Computed values

DFT (r2SCAN) predicts that orthorhombic AlPt₁₃Pd₂ [Amm2, #38] (closely spaced impurity pair) has a shortest distance between the two Al atoms of 2.978 Å.
DFT (r2SCAN) predicts that triclinic AlGe₉Si₂ [P1̄, #2] (distant pair) has a shortest distance between the two Al atoms of 4.591 Å.
DFT (r2SCAN) predicts that monoclinic Mg₇AlPt₄ [C2, #5] (middle dopant–dopant configuration) has a shortest distance between the two Al atoms of 3.875 Å.
DFT (r2SCAN) predicts that triclinic AlCo₇Si₈ [P1, #1] (closely spaced impurity pair) has a shortest distance between the two Al atoms of 2.817 Å.